Computed values

formula	system	functional	remark	area-normalised count of contacts from film nitrogen to electrode titanium [per nm²]	minimum N(film)–Ti(electrode) interatomic distance d<sub>min</sub> [Å]	average N–Ti contact length (N in the film, Ti in the electrode) [Å]	area-normalised count of contacts from film aluminum to electrode titanium [per nm²]	minimum Al(film)–Ti(electrode) interatomic distance d<sub>min</sub> [Å]	average Al–Ti contact length (Al in the film, Ti in the electrode) [Å]
a shorted capacitor of wurtzite Al0.67Sc0.33N (0001) between Ti-ended TiN(111) electrodes	8 cation planes thick, ordered alloy with zigzag chains of the rarer cation, rock-salt TiN strained to fit the film, abrupt single-domain model, with 1/3 H added for each outermost cation at its top interface, polarized toward the top interface, at the interface that the polarization points away from	r²SCAN+rVV10	not checked against measurements; the electrode is strained by up to 5.6%	25.3	2.22	2.31	14.5	2.63	2.87